Calculated properties

When the etch step (*O)SnF3 + HF(g) → *OH + SnF4(g) (HF breaking the last Sn-O back bond; once the site has reacted with 2 HF; Sn in place of the reacting Si atom; the site also has a dative bond to *OH) on α-cristobalite SiO$_{2}$(101) slab terminated by 4.9 single Si–OH groups per nm² of surface (in-plane cell area of 1.63 nm²) is calculated with r2SCAN+rVV10, the ΔE$_{ZPE}$, adsorbed reactant to TS is 0.01 eV, the ZPE correction to the transition-state energy relative to the separated reactants is 0.09 eV, the ZPE correction to the reactant adsorption energy is 0.08 eV and the zero-point contribution to ΔE$_{rxn}$ from separated reactants to separated products is 0.03 eV.

We ran r2SCAN+rVV10 on the etch step (*Ge)(*GeH)Ge(OH)2 + H2O(g) + H2O(g) → (*GeH)Ge(OH)3 + *GeH + H2O(g) (H2O breaking the Ge-Ge back bond, with a second H2O as the proton's relay; once the site has reacted with 1 H2O) on Ge(110), with one H on each top Ge atom (1.36 nm² cell) and found that its ΔE$_{ZPE}$, adsorbed reactant to TS is -0.19 eV, its ZPE correction to the transition-state energy relative to the separated reactants is 0.01 eV, its zero-point contribution to the pre-reaction co-adsorption energy of the two molecules is 0.20 eV and its zero-point contribution to ΔE$_{rxn}$ from separated reactants to separated products is -0.03 eV.